DFT results

With r²SCAN, we obtain for HgPd2Zr in Fmmm, orthorhombic an electronic DOS in a window of about ±0.4 eV centered on the Fermi energy of 0.681 states/eV per atom and a maximum zone-centre phonon frequency ω_max of the modelled cell of 196.1 cm-1.
With PBEsol+U+SOC, we obtain for CdMgSr10 in I4/mmm, tetragonal (lattice parameters set to Ca10MgCd values) an electronic DOS in a window of about ±0.4 eV centered on the Fermi energy of 1.155 states/eV per atom.
Calculations on L10 PdZn in P4/mmm with LDA yield an electronic DOS in a window of about ±0.4 eV centered on the Fermi energy of 0.322 states/eV per atom.
With GGA-PBEsol, we obtain for Ba3Pd3Zn3CdSi2 in Cm an electronic DOS in a window of about ±0.4 eV centered on the Fermi energy of 0.570 states/eV per atom.
With r²SCAN+SOC, we obtain for AlCuPtAg in Pmmm, orthorhombic an electronic DOS in a window of about ±0.4 eV centered on the Fermi energy of 0.339 states/eV per atom.
Calculations on In3S2 in C2/m with GGA-PBEsol yield an electronic DOS in a window of about ±0.4 eV centered on the Fermi energy of 0.217 states/eV per atom and a maximum zone-centre phonon frequency ω_max of the modelled cell of 223.6 cm-1.
With OFR2, we obtain for MoVP2 in Pmc21, orthorhombic (superlattice with 2/2 periodicity) an electronic DOS in a window of about ±0.4 eV centered on the Fermi energy of 0.517 states/eV per atom.
Calculations on In3Al3Ru4Mn2 in I4/mmm, tetragonal with LDA yield an electronic DOS in a window of about ±0.4 eV centered on the Fermi energy of 0.660 states/eV per atom, a spin polarisation in the vicinity of the Fermi level of -30.16 % and a maximum site-projected spin moment of 2.907 Bohr magnetons.
With GGA-PBEsol, we obtain for AlWSe2S2 in Cmmm, orthorhombic an electronic DOS in a window of about ±0.4 eV centered on the Fermi energy of 0.555 states/eV per atom and a maximum zone-centre phonon frequency ω_max of the modelled cell of 425.8 cm-1.
Calculations on ScY3C2 in R-3m, rhombohedral with LDA (VWN) yield an electronic DOS in a window of about ±0.4 eV centered on the Fermi energy of 0.851 states/eV per atom.
Calculations on In3PdIr2 in P4/mmm, tetragonal with vdW-DF-cx yield an electronic DOS in a window of about ±0.4 eV centered on the Fermi energy of 0.299 states/eV per atom.
With optB86b-vdW, we obtain for OsMgO4 in P2/c, monoclinic an electronic DOS in a window of about ±0.4 eV centered on the Fermi energy of 0.574 states/eV per atom.
Calculations on VW2S4 in C2/m with HSE06 yield an electronic DOS in a window of about ±0.4 eV centered on the Fermi energy of 0.169 states/eV per atom, a spin polarisation in the vicinity of the Fermi level of -2.79 % and a maximum site-projected spin moment of 2.511 Bohr magnetons.
Calculations on Zn4YBa in C2/m, monoclinic with HSE06 yield an electronic DOS in a window of about ±0.4 eV centered on the Fermi energy of 0.577 states/eV per atom.
Calculations on Sn5GeSiC3 in Cm with HISS yield an electronic DOS in a window of about ±0.4 eV centered on the Fermi energy of 0.033 states/eV per atom and a ΔH_mix relative to Sn5GeSi4 (Imm2) and Sn5GeC4 (Imm2) of 103.3 meV per atom.
With LAK, we obtain for NbWS2Te2 in Cm, monoclinic an electronic DOS in a window of about ±0.4 eV centered on the Fermi energy of 0.426 states/eV per atom.
Calculations on VZrGe in P4/nmm, tetragonal with HSE06 yield an electronic DOS in a window of about ±0.4 eV centered on the Fermi energy of 0.340 states/eV per atom and a maximum zone-centre phonon frequency ω_max of the modelled cell of 319.8 cm-1.
Calculations on CuSnAl in Ima2, orthorhombic with optB86b-vdW yield an electronic DOS in a window of about ±0.4 eV centered on the Fermi energy of 0.343 states/eV per atom and a ΔH_mix relative to Al2Cu (I4/mcm) and Sn2Cu (I4/mcm) of 59.33 meV per atom.
With rVV10, we obtain for TiBrCl2 in P1, triclinic an electronic DOS in a window of about ±0.4 eV centered on the Fermi energy of 0.587 states/eV per atom, a spin polarisation in the vicinity of the Fermi level of 87.22 %, a maximum zone-centre phonon frequency ω_max of the modelled cell of 347.4 cm-1 and a maximum site-projected spin moment of 0.815 Bohr magnetons.
Calculations on W2C in I4/mcm, tetragonal with rev-vdW-DF2 yield an electronic DOS in a window of about ±0.4 eV centered on the Fermi energy of 0.517 states/eV per atom.
With r²SCAN, we obtain for In3Zn2AlPt3Ba3 in Cm, monoclinic an electronic DOS in a window of about ±0.4 eV centered on the Fermi energy of 0.522 states/eV per atom and a maximum zone-centre phonon frequency ω_max of the modelled cell of 313.1 cm-1.
With r²SCAN, we obtain for LaAgMgCa in Imm2, orthorhombic an electronic DOS in a window of about ±0.4 eV centered on the Fermi energy of 0.767 states/eV per atom, a maximum zone-centre phonon frequency ω_max of the modelled cell of 210.1 cm-1 and a ΔH_mix relative to CaMg2La (Fm-3m) and CaAg2La (Fm-3m) of 50.09 meV per atom.
Calculations on Zn2PtNi3La4 in Cm, monoclinic with r²SCAN yield an electronic DOS in a window of about ±0.4 eV centered on the Fermi energy of 0.738 states/eV per atom, a G_Hill of 21.26 GPa, a VRH Young's modulus of 58.58 GPa, a maximum zone-centre phonon frequency ω_max of the modelled cell of 180.8 cm-1, a ΔH_mix relative to La2Ni2Zn (Immm) and La2Pt2Zn (Immm) of -2.320 meV per atom and an isotropic Poisson ratio (VRH) of 0.378.
With r²SCAN, we obtain for Ga in R-3m, rhombohedral (pressure: 2 GPa) an electronic DOS in a window of about ±0.4 eV centered on the Fermi energy of 0.207 states/eV per atom.
Calculations on Al4In2N5P in P3m1, trigonal with GGA-PBEsol yield an electronic DOS in a window of about ±0.4 eV centered on the Fermi energy of 0.057 states/eV per atom, a G_Hill of 57.84 GPa, a VRH Young's modulus of 153.1 GPa, an elastic modulus C11 of 220.1 GPa, an elastic modulus C12 of 98.35 GPa and an elastic modulus C13 of 99.57 GPa.
With vdW-DF2, we obtain for CuAuF4 in C2/m an electronic DOS in a window of about ±0.4 eV centered on the Fermi energy of 0.527 states/eV per atom, a spin polarisation in the vicinity of the Fermi level of -0.04 % and a maximum site-projected spin moment of 0.064 Bohr magnetons.
With HSE06, we obtain for TiTe in Pnma, orthorhombic an electronic DOS in a window of about ±0.4 eV centered on the Fermi energy of 0.362 states/eV per atom.
Calculations on Ga3InSb2 in P-3m1, trigonal with rSCAN yield an electronic DOS in a window of about ±0.4 eV centered on the Fermi energy of 0.364 states/eV per atom.
With GGA-PBEsol, we obtain for NbS in Cmcm an electronic DOS in a window of about ±0.4 eV centered on the Fermi energy of 0.612 states/eV per atom.
Calculations on GaAu3Sr2 in Pmm2, orthorhombic with HSE12s+SOC yield an electronic DOS in a window of about ±0.4 eV centered on the Fermi energy of 0.461 states/eV per atom.
With HSE06, we obtain for Sc4As3Te in Cmmm an electronic DOS in a window of about ±0.4 eV centered on the Fermi energy of 0.244 states/eV per atom, a G_Hill of 58.61 GPa, a VRH Young's modulus of 143.8 GPa, a maximum zone-centre phonon frequency ω_max of the modelled cell of 285.4 cm-1, an isotropic Poisson ratio (VRH) of 0.227 and a polycrystalline longitudinal elastic wave velocity vl of 5.681 km s⁻¹.
Calculations on V2TiW3C6 in P3m1, trigonal with HSE06 yield an electronic DOS in a window of about ±0.4 eV centered on the Fermi energy of 0.391 states/eV per atom.